{"formula": "the Wulff shape of antipolar orthorhombic (Pbca) HfO2", "case": "long axis a, with water at a chemical potential of -1.5 eV from a free molecule's energy at 0 K, built from the faces (001), (010), (011), (100), (201), (210), (211)", "xc": "r²SCAN+rVV10", "remark": "not checked against measurements", "(211) facet share of the total surface area [%]": 44, "(100) facet share of the total surface area [%]": 7, "(001) facet share of the total surface area [%]": 4, "(011) facet share of the total surface area [%]": 11, "(201) facet share of the total surface area [%]": 12}